Calculated properties

Crystal  System  Functional  Remark  IR intensity per cell with the field normal to the surface [km/mol]
amorphous SiO2 with 4.1 OH/nm²  band of the bend of OH bonded to Si (mixed with the motion of the slab's own bonds; the 3rd highest in wavenumber of 3 such; one mode per cell) at the reacting site before the step O-H* + SiMe3(NEt2) → O-SiMe2(NEt2)* + CH4, 1.5 nm² cell  PBEsol  not checked against measurements; one small patch, and a learned potential made the glass; less sure, as it couples to atoms that were held  14